- second intermediate in the aqueous cleavage of the Ge-Ge bond of GeH2(GeH3)-GeH3 (a cluster model of germanium) by HF2⁻ with NH4⁺, 3 further explicit waters, etchant at 1 mol/L, its parts already together, direct path with no adduct; at this point: with the bond broken and a new group on the center: ωB97M-V/SMD//B3LYP-D4 partial charge on the central Ge from IAO population analysis 0.72 e, q_IAO(leaving Ge) -0.32 e
- second transition state in the aqueous cleavage of the Ge-Ge bond of GeH(SiH3)2-GeH3 (a cluster model of SiGe) by water, 3 further explicit waters, in pure water, direct path with no adduct; at this point: H transfer: ωB97M-V/SMD//B3LYP-D4 partial charge on the central Ge from IAO population analysis 0.44 e, q_IAO(leaving Ge) -0.17 e